DFT results

Compound & Space group & Case & Theory & Remark & Result \\
\hline
gas-phase reaction Zn(NHtBu)2 → Zn(NH2)(NHtBu) + Me2C=CH2 & - & - & CCSD(T)//PBE0-D3(BJ) & not checked against measurements & ΔrH(298 K) 67.2 kJ/mol \\
Rh(CH3C(O)CHC(CH2)O)(acac) adsorbed on Rh(111) precovered with 2.5 I per nm² & - & 1.57 nm² cell, acac: acetylacetonate & RPBE//rev-vdW-DF2 & the same calculation in rev-vdW-DF2 missed its lab check on clean surfaces & energy of formation from Rh(s), CH4(g), H2O(g) and H2(g) 14.85 eV; adsorption energy penalty vs. the clean surface (positive = weaker binding) 0.64 eV \\
P21/c monoclinic phase of Hf0.5Zr0.5O2 with Lu dopants on 6.25% of cation sites and Ta co-dopants on 6.25% & - & relaxed lattice parameters and positions (zero stress), one Hf14Zr14Lu2Ta2O64 SQS, no configurational averaging & r2SCAN+rVV10 & not checked against measurements & average high-frequency dielectric constant ε∞ 4.76 \\
bare Cu(111) & - & (cyclopentadienyl)tris(dimethylamido)hafnium adsorbed on a full inhibitor layer of 1-hexyne (bound by BuCCH → C6H9* + ½ H2; 6.1 per nm²), 1.48 nm² cell & r2SCAN+rVV10 & not checked against measurements & molecular adsorption energy (negative if bound) -0.48 eV \\
the gas-phase dissociation RhCp(OH2)⁺ → Rh(OH2) + Cp⁺ & - & - & ωB97M-V//ωB97X-D3(BJ) & not checked against measurements; a ground state's spin is unsure & 0 K dissociation energy 5.76 eV \\
rutile SnO2 & P42/mnm, No. 136 & N on the O site, charge +2, spin 1/2, about C1 symmetry, nucleus: Sn with 6 O at 2.01 to 2.20 Å, 2.93 Å from the atom with the most spin & DD-PBE0 on HSE06 geometries & this charge is never the stable one & spin density integrated over the atom's Voronoi cell 0.010 electrons \\
clean TiN(100) surface & - & reaction Mo(C6H6)2 → C12H11Mo* + H* (by C-H scission, on the surface's metal atoms) at a full inhibitor layer of bis(dimethylamino)dimethylsilane (bound by SiMe2(NMe2)2 → SiC4H12N* + C2H6N*; 1.1 per nm²), less one molecule per cell,, supercell area of 1.78 nm² & rev-vdW-DF2//r2SCAN+rVV10 & not checked against measurements; a structure isn't fully relaxed; its electronic state is in doubt & transition-state energy relative to the separated reactants 0.84 eV; shift of the transition-state energy by the inhibitor, inhibited less uninhibited surface, each at its best site 0.36 eV; ΔE_rxn (separated reactants → adsorbed products) -0.16 eV \\
prereaction complex for the ligand exchange Co(CH2CHCH2)(CO)3(g) + AlCl3(g) → CoCl(CO)3(g) + Al(CH2CHCH2)Cl2(g) & - & spin-zero state & PW6B95-D3(BJ)//ωB97X-D3(BJ) & not checked against measurements & 298 K enthalpy referenced to the isolated reactants -75.2 kJ/mol \\
fragmentation of surface-bound Al(N(CH3)2)3Br into Al(N(CH3)2)2Br and N(CH3)2 adsorbates on the aluminum-terminated (110) face of Al3Ti & - & - & rev-vdW-DF2 & - & Al-N separation at the saddle point for the dissociating bond 2.89 Å; magnitude of the TS imaginary frequency with the slab atoms held fixed 62 1/cm; net Bader charge on the adsorbate in the activated complex -1.64 e; ΔZPE‡ (forward) -0.07 eV \\
InGaZnO4 (amorphous, 6.9 surface OH per nm²) & - & C atom (in a molecule with no bond to the surface; bonded to 3 C and Ru; one of 2 alike) of intact adsorbed Ru(EtCp)2, surface concentration Γ = 0.86 nm⁻² & PBEsol ΔSCF on r2SCAN+rVV10 geometries & its lab check passed, but had no case like this; one small patch, and a learned potential made the glass; the surface is metastable, as it has a lower form & BE(C 1s) relative to E_vac of the surface prior to adsorption (single-line experimental calibration) 289.65 eV \\
gas-phase reaction Sb(nPr)3 → Sb(nPr)2 + nPr & - & - & a collision-limit estimate on ωB97M-V//PBE0-D3(BJ) & not checked against measurements & upper limit of log10 k∞ (k∞ in s⁻¹) at 200 °C -5.5; upper limit of log10 k∞ (k∞ in s⁻¹) at 300 °C -0.9; upper limit of log10 k∞ (k∞ in s⁻¹) at 400 °C 2.3 \\
clean silicon (001) 2×1 surface with one phosphorus atom just beneath the site & - & reaction GeH4(g) → GeH3* + H* (dissociative adsorption) at the two atoms of one dimer (bare Si and bare Si), surface supercell of 2.36 nm² & r2SCAN+rVV10 & - & new Ge-Si bond length in the product 2.37 Å; new H-Si bond length in the product 1.49 Å \\